Computed values

BaNiAuP in P4/nmm was studied in DFT (r2SCAN), where its small-sphere absorption in water over the 400–700 nm range equals 26 μm²/μm³ and its small-sphere absorption in water over the 700–1350 nm range equals 7.0 μm²/μm³. Within DFT (r2SCAN), Rh2Sn3 in P63/mmc is found to have a small-sphere absorption in water over the 400–700 nm range of 14 μm²/μm³ and a small-sphere absorption in water over the 700–1350 nm range of 6.9 μm²/μm³. Sr2Pt2Zn in Immm was studied in DFT (r2SCAN), where its small-sphere absorption in water over the 400–700 nm range equals 22 μm²/μm³ and its small-sphere absorption in water over the 700–1350 nm range equals 9.7 μm²/μm³. Within DFT (r2SCAN), BaAu2In2 in I4/mmm is found to have a small-sphere absorption in water over the 400–700 nm range of 24 μm²/μm³ and a small-sphere absorption in water over the 700–1350 nm range of 5.0 μm²/μm³. antiperovskite Gd$_{3}$AlC was studied in DFT (r2SCAN), where its small-sphere absorption in water over the 400–700 nm range equals 15 μm²/μm³ and its small-sphere absorption in water over the 700–1350 nm range equals 5.0 μm²/μm³. ZrTi2Zn in P4/mmm was studied in DFT (r2SCAN), where its small-sphere absorption in water over the 400–700 nm range equals 14 μm²/μm³ and its small-sphere absorption in water over the 700–1350 nm range equals 4.3 μm²/μm³. NdFe₂Ge₂ in I4/mmm was studied in DFT (r2SCAN), where its small-sphere absorption in water over the 400–700 nm range equals 17 μm²/μm³ and its small-sphere absorption in water over the 700–1350 nm range equals 6.0 μm²/μm³. Within DFT (r2SCAN), ScNiGaN in P4/nmm is found to have a small-sphere absorption in water over the 400–700 nm range of 17 μm²/μm³ and a small-sphere absorption in water over the 700–1350 nm range of 11 μm²/μm³. Within DFT (r2SCAN), Zr$_{3}$Pt$_{2}$Ga$_{4}$ in C2/m is found to have a small-sphere absorption in water over the 400–700 nm range of 12 μm²/μm³ and a small-sphere absorption in water over the 700–1350 nm range of 3.9 μm²/μm³. CaYCuSi$_{3}$ in Fmmm was studied in DFT (r2SCAN), where its small-sphere absorption in water over the 400–700 nm range equals 14 μm²/μm³ and its small-sphere absorption in water over the 700–1350 nm range equals 5.8 μm²/μm³. Within DFT (r2SCAN), HfPtCuAl in F-43m is found to have a small-sphere absorption in water over the 400–700 nm range of 14 μm²/μm³ and a small-sphere absorption in water over the 700–1350 nm range of 3.0 μm²/μm³. Within DFT (r2SCAN), AgIn$_{5}$Ga$_{2}$ in Cmcm is found to have a small-sphere absorption in water over the 400–700 nm range of 4.9 μm²/μm³ and a small-sphere absorption in water over the 700–1350 nm range of 1.2 μm²/μm³.